At the PBEsol level, Pt5Pd3Si8 (Pm) (at 3 GPa) shows a D(E) averaged from about 0.4 eV below to about 0.4 eV above E_F of 0.249 states/eV per atom.

According to PBE+D3(BJ), Pt2SSe2Te (Pm) (biaxially strained by -2.4% in the (100) plane) has a D(E) averaged from about 0.2 eV below to about 0.2 eV above E_F of 0.255 states/eV per atom, a strain energy of 13.78 meV per atom and an average in-plane stress (tensile positive) of -4.419 GPa.

At the PBEsol level, HfZr3O8 (P-42m) (+2% biaxial strain in the (001) plane, other dimensions held) shows a mean distance to the closest neighbouring atom of 2.081 Å and a shortest bond length from Zr to its first coordination sphere of 2.092 Å.

At the PBEsol level, Th2PdAu3 (P-6m2) shows a cell volume per atom of 21.6 Å^3/atom.

According to r2SCAN, delta′-NbN (P63/mmc) has a unit cell dimension a of 2.926 Å, a c-axis lattice parameter of 5.847 Å, a volumetric mass density of 8.189 g/cm3, a mean distance to the closest neighbouring atom of 2.234 Å, a shortest bond length from Nb to its first coordination sphere of 2.234 Å and a longest center-to-vertex distance in the Nb coordination polyhedron of 2.234 Å. When it is measured, a = 2.968, c = 5.535 Å (δ', anti-NiAs type, nominal formula, NbNx). When NbN (hexagonal) is measured, the density is 8.43 g/cm³.

At the CHGNet 0.3.0 (machine-learned potential) level, PtNiAl2 (P4/mmm) (under +3.38% shear between [010] and [001]) (remark: without LO-TO splitting) shows a maximum zone-center phonon frequency (no LO-TO splitting) of 329 1/cm.

According to PBEsol+D3(BJ), ordered Mg0.75Zn0.25O (Pm-3m) has a Poisson's ratio ν_H in the Hill approximation of 0.225, a polycrystalline P-wave velocity of 8.587 km/s, a polycrystalline transverse sound velocity of 5.118 km/s and a Debye characteristic temperature from elastic data of 804.6 K.

According to PET-OMat-S (machine-learned potential), CoRh2O4 (Fd-3m) (biaxially strained by -0.75% in the (001) plane) has a cell volume per atom of 11.3 Å^3/atom.